crystal  case  method  remark  result
polar orthorhombic (Pca21) ZrO2 with Ti on 3.12% of the cation sites  stress-free, one quasi-random Zr31TiO64 cell  r2SCAN+rVV10  -  effective coordination number of titanium 5.8; mean Ti bond length 2.014 Å; effective coordination number of zirconium 6.7; mean Zr bond length 2.145 Å; effective coordination number of oxygen 3.4; mean O bond length 2.139 Å
Al-doped rutile TiO2 with 2 Al replacing Ti and 1 O vacancy per 16 formula units  lowest arrangement found, (110) film clamped to the lattice of SnO2, space group P1  r2SCAN+rVV10  not checked against measurements; the rutile cell can't hold a distortion that may lower it; for one orientation of the dopants  Ti effective coordination number 4.5; largest titanium shift from the ideal position 0.43 Å; largest oxygen shift from the ideal position 0.27 Å